DFT results

| Compound | Method | Result |
|---|---|---|
| Au (111) deposited on B$_6$P (0001) | r2SCAN+rVV10 | shortest distance across 2.12 Å; interface dipole -0.183 eV |
| CsN$_3$ (100) deposited on hexagonal MoS$_2$ (0001) | r2SCAN+rVV10 | work of separation 0.241 J/m²; shortest distance across 2.96 Å; interface dipole -0.188 eV |
| Fm-3m LaTe(100) on P4132 Nb3Al2C(100) | r2SCAN+rVV10 | work of separation 1.71 J/m²; shortest distance across 2.68 Å; contact potential -1.05 eV |
| Rh (110) deposited on MgO (100), lattice match 2 | r2SCAN+rVV10 | shortest distance across 2.36 Å; interface dipole 1.55 eV |